Calculated properties

1. Cu5Na2Si4O14 [P-1]: r2SCAN+U density 3.94 g/cm³, energy relative to competing phases 13 meV/atom
2. rhombohedral yttrium oxide fluoride [R-3m]: r2SCAN meta-GGA density 5.23 g/cm³, energy relative to competing phases -28 meV/atom, cohesive energy of the solid 6.82 eV per atom [experiment: density 5.23 g/cm³ (rhombohedral, powder, X-ray density, X-ray diffraction)]
3. Cd2CaAs2 [P-3m1]: r2SCAN meta-GGA density 5.69 g/cm³, energy relative to competing phases -86 meV/atom, cohesive energy of the solid 2.74 eV per atom [experiment: density 5.74 g/cm³ (CaAl2Si2 type, X-ray density, X-ray diffraction)]
4. ULa6O12 [R-3]: r2SCAN meta-GGA density 6.62 g/cm³, energy relative to competing phases -54 meV/atom, cohesive energy of the solid 7.06 eV per atom
5. Ga2Al2Sb2O9 [Pbam]: r2SCAN+U density 5.20 g/cm³, energy relative to competing phases 21 meV/atom
6. MnFe2Si [F-43m]: r2SCAN meta-GGA density 6.83 g/cm³, energy relative to competing phases 78 meV/atom, cohesive energy of the solid 4.49 eV per atom, DOS(E_F) 0.67 per eV per atom
7. ordered BeTe0.75Se0.25 [P-43m]: r2SCAN+rVV10 density 4.91 g/cm³, energy relative to competing phases 29 meV/atom, cohesive energy of the solid 3.77 eV per atom
8. WC-type ZrSe [P-6m2]: r2SCAN meta-GGA density 7.02 g/cm³, energy relative to competing phases -141 meV/atom, cohesive energy of the solid 5.66 eV per atom, DOS(E_F) 0.08 per eV per atom
9. Sc5Se7 [C2/m]: r2SCAN meta-GGA density 4.84 g/cm³, energy relative to competing phases 67 meV/atom, cohesive energy of the solid 5.05 eV per atom, DOS(E_F) 0.23 per eV per atom
10. HgAgPm2 [Fm-3m]: r2SCAN+rVV10 density 9.61 g/cm³, energy relative to competing phases -1 meV/atom, DOS(E_F) 0.87 per eV per atom
11. ScGd3O6 [Ia-3]: r2SCAN meta-GGA density 6.90 g/cm³, energy relative to competing phases 42 meV/atom, cohesive energy of the solid 7.03 eV per atom
12. copper magnesium tin selenide (Cu2MgSnSe4) [I-4]: r2SCAN+rVV10 density 5.14 g/cm³, energy relative to competing phases 30 meV/atom, cohesive energy of the solid 3.64 eV per atom [experiment: Cu2MgSnSe4 (tetragonal, I-42m): density 5.188 g/cm³ (polycrystal, directly measured)]
13. InPd2Hf2 [P4/mbm]: DFT (PBEsol) density 12.24 g/cm³, energy relative to competing phases 12 meV/atom, DOS(E_F) 0.50 per eV per atom
14. AgCl2 [P-1]: r2SCAN+rVV10 density 4.19 g/cm³, energy relative to competing phases 14 meV/atom, cohesive energy of the solid 2.49 eV per atom
15. MnHfSi [Pnma]: r2SCAN meta-GGA density 9.26 g/cm³, energy relative to competing phases -89 meV/atom, cohesive energy of the solid 5.50 eV per atom, DOS(E_F) 0.24 per eV per atom
16. Ba3Li4As4 [Immm]: r2SCAN+rVV10 density 4.66 g/cm³, energy relative to competing phases -7 meV/atom, cohesive energy of the solid 3.44 eV per atom